We ran r2SCAN+U+rVV10 on VSnMnO₆ in Pbcn, orthorhombic and found that its ΔHf is -2.09 eV per atom.